Task: estimate the LAK on r²SCAN geometries result for an In atom (neighbours O at 2.08, 2.11, 2.14, 2.20 and 2.32 Å; nearest metal Zn at 2.76 Å; 3.59 Å from the defect) at an O vacancy with one H 3.9 Å away (charge 0; as H on metal; the missing O was bonded to 1 In, 2 Ga and 1 Zn; the metals nearest to the vacant site are In at 2.0 Å, Zn at 2.3 Å, Zn at 2.4 Å, In at 2.6 Å and Zn at 3.5 Å) in low-density amorphous InGaZnO4 (5.24 g/cm³) (remark: a learned potential made the glass; it may ionize in a larger cell; this form is never the stable one in HSE06).
Answer: s-channel spin population in the atom's projector augmented-wave sphere 0.009 electrons, p-orbital spin population in the atom's PAW sphere 0.001 electrons and d-projected spin population within the atomic PAW sphere 0.000 electrons